Crystal, Symmetry, Functional, Result
LaHfCo₆B₄, "Pmmm, #47", DFT-r2SCAN, "electrons per atom (filled shells, La 5d) 2.5; band centre from the Fermi level (filled shells, La 5d) -3.40 eV; electrons per atom (filled shells, La 4f) 0.3; band centre from the Fermi level (filled shells, La 4f) -2.02 eV; electrons per atom (filled shells, Hf 5d) 2.9; band centre from the Fermi level (filled shells, Hf 5d) -3.08 eV"
Cs₇Co₄Se₈, "C2/c, #15", r²SCAN+rVV10, "electrons per atom (filled shells, Cs 5p) 6.0; band centre from the valence band top (filled shells, Cs 5p) -8.85 eV; electrons per atom (filled shells, Co 3d) 7.5; band centre from the valence band top (filled shells, Co 3d) -2.96 eV; electrons per atom (filled shells, Se 4p) 5.0; band centre from the valence band top (filled shells, Se 4p) -2.14 eV"